Calculated properties

Formula, System, Functional, Remark, Binding energy E_b of the oxygen 1s level with respect to the vacuum level of the surface without adsorbates (calibrated to one measured line) [eV], O 1s core-level shift with respect to the substrate line [eV], Relaxation contribution to the O 1s chemical shift with respect to the substrate peak [eV]
amorphous HfO2 with 6.7 OH groups/nm², "O atom (bonded to C; one of 2 alike) of intact adsorbed Co(CO)3(NO), θ = 0.84 nm⁻²", r²SCAN ΔSCF on r²SCAN+rVV10 geometries, "its lab check passed, but had no case like this; one small patch, and a learned potential made the glass; less sure, as electrons probably drifted into a level that the hole pulls down", 539.07, 4.72, 0.89